Computed values

When a periodically ordered alloy containing 1 Sb_P per 8 P lattice sites in InP (space group No. 216) (neutral In₈P₇Sb supercell, space group F-43m, (111)[11-2] shear, all other stress components relaxed) is calculated with DFT-r2SCAN (remark: not checked against measurements; earlier instabilities weren't tested), the ideal shear strength (first peak of the true stress) is 3.99 GPa, the engineering shear strain at the peak stress is 31.5 % and the change in the ideal shear strength from the pure host's is -16.1 %.

We ran RPBE on AlN (space group No. 216) (under (111)[-1-12] shear, all other stress components relaxed) (remark: the same calculation in r2SCAN missed its lab check; in r2SCAN an instability sets in before the peak) and found that its ideal shear strength (first peak of the true stress) is 32.7 GPa.

We ran DFT-r2SCAN on an ordered alloy with P on 1 of 16 Ge sites in Ge (space group Fd-3m) (neutral Ge15P cell of symmetry F-43m, in shear on (111) along [11-2], other stresses relaxed) (remark: not checked against measurements; earlier instabilities weren't tested) and found that its ideal shear strength (first peak of the true stress) is 5.66 GPa, its engineering shear strain at the peak stress is 38.5 % and its change in the ideal shear strength from the pure host's is -8.6 %.

When ZrN (space group No. 225) (under (001)[100] shear, all other stress components relaxed) is calculated with DFT-r2SCAN (remark: this method missed its lab check), the ideal shear strength (first peak of the true stress) is 31.9 GPa and the ratio of the ideal strength to the shear modulus is 0.252.

We ran DFT-r2SCAN on RuO₂ (space group No. 136) (rutile-type structure, shear on (010) along [001], other stresses relaxed) (remark: this method missed its lab check; run without spin, though a magnetic state lies lower at the highest stress; in r2SCAN an instability sets in before the peak; the crystal gives way abruptly) and found that its ideal shear strength (first peak of the true stress) is 28.7 GPa.

We ran DFT-r2SCAN on a periodically ordered alloy containing 1 Cd_Ga per 8 Ga lattice sites in GaAs (space group No. 216) (neutral Ga₇CdAs₈ supercell, space group F-43m, (111)[11-2] shear, all other stress components relaxed) (remark: not checked against measurements; earlier instabilities weren't tested) and found that its ideal shear strength (first peak of the true stress) is 5.52 GPa, its engineering shear strain at the peak stress is 35 % and its change in the ideal shear strength from the pure host's is -13.1 %.

We ran RPBE on NaCl (space group Fm-3m) (in shear on (111) along [11-2], other stresses relaxed) (remark: the same calculation in r2SCAN missed its lab check; in r2SCAN an instability sets in before the peak) and found that its ideal shear strength (first peak of the true stress) is 2.96 GPa.

When SnO₂ (space group No. 136) (rutile-type structure, shear on (110) along [001], other stresses relaxed) is calculated with DFT-r2SCAN (remark: this method missed its lab check), the ideal shear strength (first peak of the true stress) is 20.6 GPa and the ratio of the ideal strength to the shear modulus is 0.207.

When CdS (space group No. 216) (under (111)[1-10] shear, all other stress components relaxed) is calculated with DFT-PBEsol (remark: the same calculation in r2SCAN missed its lab check), the ideal shear strength (first peak of the true stress) is 2.40 GPa.

We ran DFT-PBEsol on CoFe (space group No. 221) (under (110)[001] shear, all other stress components relaxed) (remark: this method missed its lab check; in PBEsol an instability sets in before the peak) and found that its ideal shear strength (first peak of the true stress) is 20.7 GPa and its ratio of the ideal strength to the shear modulus is 0.142.